Computed values

tetragonal WSi₂ (I4/mmm, no. 139), Os dissolved, Δμ_i ≤ 0 and vacancy E_f ≥ 0 as the only bounds on the rich limits, no limits from other compounds; RPBE on r2SCAN geometries (remark: the same calculation in r2SCAN missed its lab check; may not be converged with the cell's size; this route is in doubt); W-rich equilibrium activation enthalpy of diffusion via V_W, with its most stable site as the zero of energy 9.01 eV; equilibrium E_a for W-vacancy-assisted diffusion from the ground-state site, Si-rich 8.10 eV